First-principles data

PBE run on cubic AlFeNiRu (F-43m) (remark: doubtful: the average over energy may be far from the value at the Fermi level itself, and can even change the other way) finished: spin polarization ratio near the Fermi energy = -40.94 %
PBE run on Zr3Ta2C5 (R-3m), (100) surface, 5.6 Å film finished: DOS within ~0.2 eV of EF = 0.864 states/eV per atom
RPBE run on monoclinic Mg4O8SiSn (P2/m), neutral V_{Mg} (5-fold site), calculated in a cell of 28 atoms finished: total magnetization of the cell = 2 Bohr magnetons, maximum spin magnetic moment on a single atom = 0.463 Bohr magnetons
PET-OMat-S (machine-learned potential) run on ScAl3N4 (Cm) finished: V/N = 11.6 A^3/atom
PBEsol run on cubic CGe7 (P-43m) finished: DOS within ~0.4 eV of EF = 0.117 states/eV per atom
LDA run on beta-iron monoboride, (001) facet, 6.0 Å thin film finished: vacuum work function = 4.83 eV [observed: FeB (Pnma): work function 3.6 eV]
HSE06 run on MgTiO3, sheet finished: ionization potential = 6.24 eV
MACE-MPA-0 (machine-learned potential) run on triclinic GeO8SnTi2 (P-1) finished: E_form = -2.45 eV atom⁻¹